DFT results

Q: What does r²SCAN give for Sc2Ti3Si4 [Pnma]?
A: The formation enthalpy is -0.86 eV per atom.

Task: estimate the r²SCAN result for Ir₃Zr₇ [P6₃mc, No. 186].
Answer: formation enthalpy -0.66 eV per atom

Q: What does r²SCAN give for Ca₃GeN₃ [R3̄, No. 148]?
A: The formation enthalpy is -0.99 eV per atom.

Task: estimate the r2SCAN+rVV10 result for CoMgGe [P4/nmm, No. 129].
Answer: formation enthalpy -0.21 eV per atom

Task: estimate the r²SCAN result for CaSr₃Si₄O₁₂ [C2, No. 5].
Answer: formation enthalpy -3.21 eV per atom

Task: estimate the r²SCAN result for GdAsO₃ [P2₁/c, No. 14].
Answer: formation enthalpy -2.55 eV per atom

Q: What does r2SCAN+rVV10 give for Al₃InSb₄ [P4̄3m, No. 215]?
A: The formation enthalpy is -0.22 eV per atom.

Task: estimate the r²SCAN result for Ca₃BN₃ [P4/mmm, No. 123].
Answer: formation enthalpy -1.28 eV per atom

Q: What does r²SCAN give for K2HfTeO6 [R3] (no spin)?
A: The formation enthalpy is -2.23 eV per atom.

Task: estimate the r2SCAN+rVV10 result for Zn3Al2Te6 [R3].
Answer: formation enthalpy -0.53 eV per atom

Q: What does r²SCAN give for Nb₃Si₂ [P4/mbm, No. 127]?
A: The formation enthalpy is -0.70 eV per atom.

Q: What does HSE06 give for La₃SiO₂N₃ [Fmm2, No. 42]?
A: The formation enthalpy is -2.18 eV per atom.

Q: What does r²SCAN give for CaY6S8 [Fm-3m]?
A: The formation enthalpy is -2.36 eV per atom.

Q: What does r2SCAN+U give for zircon-type CrPrO₄?
A: The formation enthalpy is -2.73 eV per atom.

Q: What does r²SCAN give for Ag4TeSe2 [C2/m]?
A: The formation enthalpy is -0.05 eV per atom.

Task: estimate the r²SCAN result for PbInBa [Pnma, No. 62].
Answer: formation enthalpy -0.63 eV per atom